compound	case	method	remark	core-level Ga 2p3/2 binding-energy shift (relative to Ga bonded to 3 C in gaseous GaEt3) [eV]	initial-state part of the Ga 2p3/2 shift (relative to Ga bonded to 3 C in gaseous GaEt3) [eV]	final-state (screening) part of the Ga 2p3/2 shift (relative to Ga bonded to 3 C in gaseous GaEt3) [eV]
hydroxyl-covered (0001) face of alpha-Al2O3 bearing 15.3 bridged OH groups per square nanometre	Ga atom (in C2H5Ga; bonded to C, and to 3 O of the surface) of the adsorbed product of the step O-H* + O-GaEt2* → (O)2GaEt* + C2H6 (earlier: GaEt3 binds at O-H and loses Et as C2H6), 0.73 nm⁻² coverage	r2SCAN ΔSCF on r2SCAN+rVV10 geometries	not checked against measurements; the product may have lower forms	-1.77	-1.37	-0.40